antiperovskite InTi<sub>3</sub>C (Pm-3m), after r2SCAN structural relaxation / r2SCAN + Boltzmann transport with a constant relaxation time (remark: this method missed its lab check on Hall coefficients for a constant mean free path) / low-field Hall coefficient R<sub>0</sub> at T = 295 K: 1.97 ×10⁻¹⁰ m³/C
Ge(NH<sub>2</sub>)⁺ formation from gas-phase GeH(NH<sub>2</sub>) (e⁻ + GeH(NH<sub>2</sub>) → Ge(NH<sub>2</sub>)⁺ + H + 2e⁻) / PBE0-D3(BJ)//ωB97X-D3(BJ) (remark: not checked against measurements) / thermochemical threshold at 0 K: 9.71 eV
ferromagnetic Co(0001) with one Co atom at a depth of 4.0 Å replaced by Cu / RPBE on rescaled rev-vdW-DF2 geometries (remark: the same calculation in rev-vdW-DF2 missed its lab check on pure metals) / Cu-for-Co substitutional energy E<sub>subst</sub> (reference states: pure solid Cu, pure ferromagnetic solid Co): 0.45 eV
H<sub>3</sub>O⁺-assisted Si–O bond cleavage by H<sub>3</sub>PO<sub>4</sub> in the low-k organosilicate cluster model Si(CH<sub>3</sub>)<sub>3</sub>-OSiH<sub>3</sub> in aqueous solution, adduct-free direct pathway, 1 M etchant as a preformed complex, 3 added explicit waters / PBE0-D3(BJ)/SMD//B3LYP-D4 (remark: this method missed its lab check; the change with temperature is unreliable) / log10(k<sub>Eyring</sub>/s⁻¹) per bond at 80 °C with 1 mol/L pre-associated etchant: -1.8 / log10(k<sub>Eyring</sub>/s⁻¹) per bond at 160 °C with 1 mol/L pre-associated etchant: -0.8
amorphous In-Ga-Zn oxide (In:Ga:Zn = 5:1:3), O atom (bonded to 2 In, 1 Ga and 1 Zn; 3.82 Å from the defect) at an O vacancy (charge +2; the missing O was bonded to 3 In and 1 Zn; nearest metals In at 2.3 Å, In at 2.3 Å, Zn at 2.6 Å, In at 2.6 Å and In at 3.7 Å) / r2SCAN (remark: such values missed their lab check; a learned potential made the glass) / ¹⁷O NMR quadrupolar coupling parameter C_Q: 1.97 MHz / quadrupole asymmetry parameter η: 0.46
GeSi<sub>3</sub> (P-4m2), Na-for-Ge substitution (Na<sub>Ge</sub>), ordered phase of the alloy / G0W0@r2SCAN + r2SCAN relaxation energies (remark: a doubtful quasiparticle; not converged with the cell's size; not checked against measurements) / (0/-1) acceptor level above the valence band: 0.86 eV
bare tungsten(110), HfCl4 adsorbed on a full inhibitor layer of benzaldehyde (bound by benzaldehyde → C7H5O* + ½ H2; 2.0 per nm²), surface cell area 1.48 nm² / transition-state theory on optB88-vdW//r2SCAN+rVV10 (remark: not checked against measurements; the inhibitors move aside, over an unknown barrier; with estimated vibrations) / Arrhenius E<sub>a</sub> for molecular desorption at 250 °C: 1.24 eV / log10 of the rate constant for non-dissociative desorption in s⁻¹ at 150 °C: 3.5 / log10 of the rate constant for non-dissociative desorption in s⁻¹ at 250 °C: 6.4 / log10 of the rate constant for non-dissociative desorption in s⁻¹ at 350 °C: 8.3
amorphous phase of In-Ga-Zn-O with 2:1:1 cation stoichiometry, O atom (neighbours In at 2.07 Å (which has 6 O), In at 2.09 Å (6 O), In at 2.11 Å (6 O)), defect-free, melt-quenched sample 3, broadened by 1 eV, energy scale aligned to the experimental peak of ZnO / LAK with a full core hole on r2SCAN geometries (remark: not checked against measurements; a learned potential made the glass) / peak absorption cross section at the oxygen K edge (1st peak out of 2): 0.92 Mb / absolute height of the 2nd of 2 peaks in the oxygen K-edge absorption spectrum: 0.76 Mb
a-InZnO (In:Zn = 2:1), In atom (bonded to 7 O; to 5 O without the defect; 2.31 Å from the defect) at interstitial H (charge -1; as a hydroxyl; nearest metals In at 2.3 Å, Zn at 2.3 Å, In at 2.4 Å, In at 2.5 Å and In at 2.9 Å) / r2SCAN (remark: not checked against measurements; a learned potential made the glass; it may ionize in a larger cell; metals trap two of the electrons, and in HSE06 such forms are almost never as stable as charge +1; includes a lasting rearrangement of the glass; without the cell's charged background, about 0.2 eV higher per unit of positive charge; with the core hole its sign may differ) / initial-state In 1s core-level shift (CLS) from the mean In binding energy in the defect-free film: -0.32 eV / In 1s binding energy shift without final-state effects, relative to the same atom in the absence of the defect: -0.07 eV
a-InZnO (In:Zn = 1:1), In atom (neighbours O at 2.09, 2.19, 2.21, 2.28, 2.29 and 2.30 Å; nearest metal In at 3.22 Å; 4.86 Å from the defect) at an O vacancy (charge +1; the missing O was bonded to 4 In; nearest metals In at 2.1 Å, In at 2.3 Å, In at 2.4 Å, In at 2.4 Å and Zn at 3.3 Å) / r2SCAN (remark: a learned potential made the glass; it may ionize in a larger cell; this form is never the stable one in HSE06) / local s spin magnetization inside the PAW sphere: 0.005 electrons / atomic p spin population (PAW sphere): 0.002 electrons / d-projected spin population within the atomic PAW sphere: 0.000 electrons
CN on Al/Ir-terminated IrAl(110) / RPBE//rev-vdW-DF2 (remark: the same calculation in rev-vdW-DF2 missed its lab check) / formation energy taking CH<sub>4</sub>(g), NH<sub>3</sub>(g) and H<sub>2</sub>(g) as reference states: 2.63 eV
180° domain wall on the (010) plane of Pca2_1 Hf<sub>0.982</sub>Si<sub>0.018</sub>O<sub>2</sub>, tetragonal order parameter reversed, polar layers in phase, local symmetry Pbca, one randomly generated arrangement with 168 sites / HSE06 on r2SCAN+rVV10 geometries (remark: not checked against measurements) / domain wall energy: -8 mJ/m² / mean barrier for the wall to move one step, held flat (with oxygen staying in its cation tetrahedron): 481 mJ/m²
the reaction CHCHCHCO* + O* → CCHCHCO* + OH* on Ru(0001) / RPBE//rev-vdW-DF2 (remark: not checked against measurements) / reaction energy at infinite separation of the adsorbed species: 0.33 eV
nitrogen diffusion from below toward the Rh(111) surface, weakest-bound of 3 N adatoms per supercell (5.3 atoms/nm²), from its preferred site 2.15 to 4.3 Å below the surface to its preferred subsurface site in the top 2.15 Å, others still adsorbed / RPBE on rescaled rev-vdW-DF2 geometries (remark: not checked against measurements) / overall activation barrier E<sub>a</sub> (not ZPE-corrected): 1.41 eV
m-HfO<sub>2</sub>, Ti-F pair (Ti<sub>Hf</sub>–F<sub>i</sub>), most favourable atomic arrangement for each defect charge / HSE06 (remark: the pair may not be bound; the supercell may bias an open shell's anisotropy; it may have changed its form; not checked against measurements) / Fermi level above E<sub>V</sub> at which the stable charge state changes between -2 and -3, with +2% biaxial strain in the (001) plane: 5.221 eV
gaseous Ge(O)H2⁻, doublet, anion of: dihydridooxogermanium / ωB97X-D3(BJ) / germanium–oxygen distance: 1.702 Å / germanium–hydrogen distance (centre to ligand): 1.599 Å / H–Ge–H angle: 102 deg / angle subtended at Ge by H and O: 114 deg
α-cristobalite SiO<sub>2</sub>(101) terminated by 4.9 non-geminal single silanol groups per nm², reaction O-SiH3* + H2O → O-SiH2(OH)* + H2 (co-reactant's ligand exchange; following O-H* + SiH3(NiPr2) → O-SiH3* + HNiPr2; the grafted Si is bonded to one O of the surface), 1.63 nm² supercell / r2SCAN+rVV10 / zero-point vibrational energy (ZPVE) correction to the barrier height, measured from the adsorbed state: -0.10 eV / ZPE correction to the transition state energy, referenced to the separated reactants: 0.02 eV / zero-point correction to E<sub>ads</sub> before reaction: 0.12 eV / ZPE(separated products) − ZPE(separated reactants): -0.09 eV
antiparallel bilayer of PtS2 on H-MoTe2 in AbA CbA stacking, registry given bottom first, anions in caps, strained to a shared lattice constant a / rev-vdW-DF2 (remark: not checked against measurements; sensitive to the choice of valence shells) / ΔE<sub>tot</sub> w.r.t. AbA BaC stacking: 8.77 meV per unit cell / distance from the top atomic plane of the lower layer to the bottom atomic plane of the upper layer: 3.072 Å
AlMo<sub>3</sub> (Pm-3n), H<sub>i</sub> migration, quantum tunnelling not included / r2SCAN+rVV10 + harmonic transition-state theory on rescaled r2SCAN geometries and vibrations (remark: not checked against measurements) / log₁₀[D(100 °C)/(m² s⁻¹)]: -11.3 / log₁₀[D(400 °C)/(m² s⁻¹)]: -9.3 / log₁₀[D(800 °C)/(m² s⁻¹)]: -8.4 / diffusion activation energy Q (from the slope of the Arrhenius plot at 400 °C): 0.33 eV / common logarithm of the diffusion frequency factor D₀ in m²/s at 400 °C: -6.8
gaseous Sc(MeCp)3, name: tris(methylcyclopentadienyl)scandium / ωB97X-D3(BJ) / shortest Sc–C bond length (central atom to ligand): 2.504 Å / longest Sc–C distance from the central atom to a ligand: 2.625 Å / MeCp-Sc-MeCp angle: 120 degrees
ligand-exchange pathway from In(CH<sub>3</sub>)<sub>3</sub> + Si<sub>2</sub>H<sub>6</sub> to InH(CH<sub>3</sub>)<sub>2</sub> + CH<sub>3</sub>SiH<sub>2</sub>SiH<sub>3</sub> in the gas phase / ωB97X-D3(BJ) / entropy of the singlet transition state relative to the separated reactants at 298 K and 1 bar: -179.6 J/(mol K) / ΔE<sub>ZPE</sub> (singlet TS minus separated reactants): 8.8 kJ mol⁻¹
bare TaC (100) substrate, surface Ta atom (bonded to 6 C; 2.3 Å below the surface's top heavy atom; one of 13 alike) / RPBE ΔSCF on r2SCAN+rVV10 geometries (remark: its lab check passed, but had no case like this; its calibration, in a metal, may not carry over) / Ta 4f7/2 binding energy (referenced to the Fermi level, calibrated to one measured line): 23.34 eV
two-atom system of uncharged Ti and Sn in free space, energetically most favorable electronic state identified / scalar-relativistic r2SCAN / E<sub>HOMO</sub> at R = 1.2 Å: -4.05 eV / E<sub>HOMO</sub> at R = 1.3 Å: -3.68 eV / E<sub>HOMO</sub> at R = 1.4 Å: -4.14 eV / E<sub>HOMO</sub> at R = 1.5 Å: -4.12 eV / E<sub>HOMO</sub> at R = 1.6 Å: -4.13 eV / E<sub>HOMO</sub> at R = 1.8 Å: -4.13 eV
(10-10) surface of fluorinated wurtzite-type ZnO, 11.9 F atoms/nm², reaction Zn(NMe2)* + F* + HNMe2(g) → Zn(NMe2)2* + HF(g) at a top Zn atom (originally bonded to 4 F and 1 O), 1.34 nm² supercell / r2SCAN+rVV10 (remark: not checked against measurements; the last uptake includes an O atom's return to its site; the surface is metastable, as it has a lower form) / reaction energy of the ligand's uptake: 0.47 eV
amorphous phase of In-Ga-Zn-O with 1:4:1 cation stoichiometry, O atom (bonded to 2 Ga and 1 Zn; 3.28 Å from the defect) (the higher in coupling of 2 such) at interstitial H (charge -1; as a hydroxyl; nearest metals Ga at 2.4 Å, Zn at 2.5 Å, Zn at 2.5 Å, Ga at 2.8 Å and In at 3.0 Å) / LAK on r2SCAN geometries (remark: such values missed their lab check; a learned potential made the glass; it may ionize in a larger cell; metals trap two of the electrons, and in HSE06 such forms are almost never as stable as charge +1) / ¹⁷O NMR quadrupolar coupling parameter C_Q: 4.13 MHz
β-Ga2O3 (C2/m), As on O's site, on the O site with 3 Ga neighbours at a mean 1.87 Å, net spin 1 μB at charge +2 and 0 μB at charge +1, in a metastable form at charge +2 / HSE06 (remark: one charge is never the lowest (negative U); the carrier changes its orbital on the way; such barriers missed their lab check, and real ones can be far lower) / ΔE<sub>b</sub> for electron capture, q = +2 (classical, from potential energy curves along the configuration coordinate): 0.49 eV / Marcus electron-capture barrier, q = +2: 0.76 eV
wurtzite AlN co-doped with Zn (8.33% of cation sites) and Sn (8.33% of cation sites), fully relaxed, single Al<sub>40</sub>Zn<sub>4</sub>Sn<sub>4</sub>N<sub>48</sub> SQS / HSE06 (remark: not checked against measurements) / a lattice parameter: 3.151 Å / lattice parameter c: 5.046 Å
two-atom system of uncharged Be and Nb in free space, lowest-lying state found, unrestricted orbitals / scalar-relativistic r2SCAN / expectation value of the S² operator with the atoms 0.1 Å apart: 3.75 / expectation value of the S² operator with the atoms 0.125 Å apart: 3.75 / expectation value of the S² operator with the atoms 0.15 Å apart: 3.75 / expectation value of the S² operator with the atoms 0.2 Å apart: 3.75 / expectation value of the S² operator with the atoms 0.25 Å apart: 3.75 / expectation value of the S² operator with the atoms 0.3 Å apart: 3.75
Ti(0001) with 5.1 Cl per nm² on its terrace, etch step *TiCl3 + *Cl → TiCl4(g) (the Ti is an adatom, and takes Cl from the terrace), 1.19 nm² cell / RPBE//r2SCAN+rVV10 (remark: not checked against measurements; its electronic state is in doubt; r2SCAN+rVV10's magnetism here may be an artefact) / E<sub>a</sub>: 0.37 eV / activation energy of the reverse reaction, measured from the adsorbed products: 0.18 eV / overall activation barrier including product desorption (maximum energy increase from any state to a subsequent one): 2.99 eV
Al(N(CH3)2)2 adsorbed on Al/Rh-terminated RhAl(110) / rev-vdW-DF2 (remark: this method missed its lab check) / formation energy referenced to solid Al and gas-phase CH<sub>4</sub>, NH<sub>3</sub> and H<sub>2</sub>: 0.88 eV
Mo<sub>2</sub>Hf (Fd-3m), single-crystalline, (111) top surface, I ∥ [10-1], specularity parameter p = 0 at all surfaces / r2SCAN + a Boltzmann size-effect model (remark: not checked against measurements; its bulk resistivity comes from a calculation that missed its lab check) / electrical resistivity as a 5 nm thin film at 295 K: 21.6 μΩ·cm / electrical resistivity as a 10 nm thin film at 295 K: 17.0 μΩ·cm / electrical resistivity as a 20 nm thin film at 295 K: 14.5 μΩ·cm
gas-phase reaction CuCp(CNMe) → CuCp + CNMe, CNMe: methyl isocyanide / PBE0-D3(BJ) (remark: this method missed its lab check) / bond dissociation enthalpy at 298 K: 221.2 kJ mol⁻¹ / reaction entropy change at 298 K, 1 bar: 131 J/(mol K)